Simulation summary

Ba2SeTe in P4/mmm, no. 123 | N12 | E_form: -1.74 eV/atom
ZnHg4STe4 in Imm2, no. 44 | DFT (PBEsol) | E_form: -0.20 eV/atom
Mg3CdSe2Te2 in R3m | PET-MAD-S 1.6 (machine-learned potential) | E_form: -1.09 eV/atom
PdPt3S8 in P-3m1, no. 164 | HSE06+D3(BJ) (remark: doubtful: it includes the strain energy of another functional's geometry) | E_form: -0.45 eV/atom
YAg2GaS4 in I-4, no. 82 | MACE-MPA-0 (machine-learned potential) | E_form: -0.84 eV/atom
BaMgAu2Zn in I-4m2, no. 119 | optB86b-vdW | E_form: -0.59 eV/atom
Au5Se in P-62m, no. 189 | MACE-MPA-0 (machine-learned potential) | E_form: 0.15 eV/atom
CrNiSe2 in P-31m, no. 162 | N12 (remark: not the ground state) | E_form: -0.24 eV/atom
Sr2Y2AgAuSe2Te4 in Amm2, no. 38 | SevenNet-0 (machine-learned potential) | E_form: -1.33 eV/atom
ZnGeO3 ilmenite | LAK | E_form: -1.85 eV/atom
ScPd5Si in P4/mmm, no. 123 | rSCAN (remark: doubtful: it includes the strain energy of another functional's geometry) | E_form: -0.84 eV/atom
Cd4SSe2Te in I-42m | DFT (r2SCAN) | E_form: -0.72 eV/atom
Ag3TaS3Se in R3m, no. 160 | r²SCAN+SOC | E_form: -0.57 eV/atom
Ti3VC2Sn2 in P3m1, no. 156 | DFT (LDA) (remark: doubtful: it includes the strain energy of another functional's geometry) | E_form: -0.72 eV/atom
Nb6RhGa in Pm-3 | SOGGA | E_form: -0.28 eV/atom
ZrHfSe2Te2 in P2/m, no. 10 | rVV10 | E_form: -1.04 eV/atom
Sr3V2O8 in R-3m | vdW-DF2 | E_form: -3.30 eV/atom
YTl2InCl6 in R3, no. 146 | mBEEF | E_form: -1.74 eV/atom
Zn3Si in Pmm2, no. 25 | DFT (LDA) (remark: doubtful: it includes the strain energy of another functional's geometry) | E_form: 0.20 eV/atom
BaYTe2 in P4/mmm, no. 123 | hybrid DFT (HSE06) (remark: doubtful: it includes the strain energy of another functional's geometry) | E_form: -1.60 eV/atom
Ca2MgSe3 in P-3m1, no. 164 | PET-OMAD-S (machine-learned potential) | E_form: -1.78 eV/atom
Mo2Ru in I4/mmm, no. 139 | RPA@r²SCAN | E_form: 0.22 eV/atom
Ga3AlAsP3 in Pmm2, no. 25 | DFT (LDA) | E_form: -0.44 eV/atom
AlRuPdIn in F-43m, no. 216 | RPA@r²SCAN | E_form: -0.48 eV/atom
Y3Sc2Ga2N7 in R-3m, no. 166 | PET-MAD-S 1.6 (machine-learned potential) | E_form: -1.46 eV/atom
NiAlPSe in R3m, no. 160 | PET-OMat-S (machine-learned potential) | E_form: -0.37 eV/atom
Pb5STe4 in C2/m, no. 12 | DFT (r2SCAN) | E_form: -0.53 eV/atom
NaLiMgS2 in I-4m2 | DFT (PBEsol) | E_form: -1.23 eV/atom
TaMoPt6 in P-6m2 | DFT (PBEsol) | E_form: -0.49 eV/atom
MgHg2Zn2Se5 in I-4m2 | mBEEF | E_form: -0.64 eV/atom
NaAg3TiS4 in P-43m, no. 215 | PET-OMat-S (machine-learned potential) | E_form: -0.73 eV/atom
Al4SbP3 in P21, no. 4 | MS1 | E_form: -0.41 eV/atom